Calculated properties

We ran harmonic transition-state theory on RPBE//rev-vdW-DF2 on the reaction Si(CH3)(N(C(CH3)(NCH3))(CH3))* → SiN(C(CH3)(NCH3))(CH3)* + CH3* on Ru(0001) and found that its log10 of the forward rate constant in s⁻¹ (200 °C) is -1.1, its log10 of the forward rate constant in s⁻¹ (300 °C) is 1.4, its log10 of the forward rate constant in s⁻¹ (400 °C) is 3.1 and its log10 of the backward rate constant in s⁻¹ (300 °C, per site at unit coverages) is 6.4.
We ran harmonic transition-state theory on r²SCAN+rVV10//rev-vdW-DF2 on the bond scission of adsorbed MoOCl3 that gives MoOCl2* and Cl* on molybdenum (321) (remark: the same calculation in rev-vdW-DF2 missed its lab check on barriers; it probably has a faster way to split; no saddle, as the path falls straight to the products) and found that its log10 of the forward rate constant in s⁻¹ (200 °C) is 12.6, its log10 of the forward rate constant in s⁻¹ (300 °C) is 12.6, its log10 of the forward rate constant in s⁻¹ (400 °C) is 12.6, its log10 of the backward rate constant in s⁻¹ (300 °C, per site at unit coverages) is 5.4 and its log10 of the reaction probability per collision from the gas (300 °C) is 0.0.